DFT results

compound; system; method; remark; result
free-standing HfO2 slab (parent phase: monoclinic P21/c, orientation: (111), cation layers: 5); HCl coverage of 1 per 49 Å² on each side; r2SCAN+rVV10; not checked against measurements; "average bond length in cation layer 1 from the surface (averaged over both surfaces) 2.130 Å; average bond length in cation layer 2 from the surface (averaged over both surfaces) 2.120 Å; average bond length in cation layer 3 from the surface (averaged over both surfaces) 2.123 Å"
substrate-free ZrO2 film 3 cation layers thick, cut parallel to the (101) plane of the tetragonal P42/nmc crystal; indexed to lattice parameters 3.6, 3.6 and 5.2 Å, clean slab with relaxed in-plane lattice vectors, areas of the bulk-truncated slab; r2SCAN+rVV10; "not checked against measurements; the film left that phase as it relaxed, and what it became depends on the search"; "average bond length in cation layer 1 from the surface (averaged over both surfaces) 2.170 Å; average bond length in cation layer 2 from the surface (averaged over both surfaces) 2.169 Å"
free-standing Hf0.5Zr0.5O2 slab (parent phase: monoclinic P21/c, orientation: (-111), cation layers: 5); Hf and Zr ordered on alternate planes, 1 peroxide-forming O added to each side of the 44 Å² slab cell; r2SCAN+rVV10; not checked against measurements; "average nearest-neighbour bond length in cation plane 1 starting from the higher-vacuum-level face 2.120 Å; average nearest-neighbour bond length in cation plane 2 starting from the higher-vacuum-level face 2.134 Å; average nearest-neighbour bond length in cation plane 3 starting from the higher-vacuum-level face 2.133 Å; average nearest-neighbour bond length in cation plane 4 starting from the higher-vacuum-level face 2.135 Å; average nearest-neighbour bond length in cation plane 5 starting from the higher-vacuum-level face 2.117 Å"